Computed values

hexagonal Ti₂Ga (#194); MS2; density of states within about 0.2 eV of the Fermi energy 1.095 states/eV per atom
tetragonal YRh₂PtB (#123); r2SCAN-L; density of states within about 0.2 eV of the Fermi energy 0.060 states/eV per atom
AuCu5Sn2 (Amm2); optB86b-vdW (remark: doubtful); density of states within about 0.2 eV of the Fermi energy 0.273 states/eV per atom
Ta2IrPtCu2Al2 (P-4m2); r2SCAN+SOC; density of states within about 0.2 eV of the Fermi energy 0.390 states/eV per atom